DFT (PBEsol) run on TiSiO₄ (P6₃mc) (remark: doubtful) finished: hole mass (harmonic mean over directions) = 1.775 m_e
r²SCAN+rVV10 run on Sr₂CoO₂Cl₂ (I4/mmm) finished: density of states within about 0.2 eV of the Fermi level = 0.089 states/eV per atom, spin polarisation near the Fermi level = -33.26 %, largest spin moment on one atom = 2.368 μB
DFT (PBEsol) run on Sc2HfO4 (Cmmm) (remark: without LO-TO splitting) finished: top optical phonon = 513 cm⁻¹
WC run on SrCu₂O₂ (strontium copper oxide) (I4₁/amd) finished: energy of formation = -1.38 eV per atom